First-principles data

ωB97X-D3(BJ) run on gaseous Zr(vinyl)Cl3⁺, doublet, cation of: trichloro(vinyl)zirconium finished: zero-point energy correction = 1.164 eV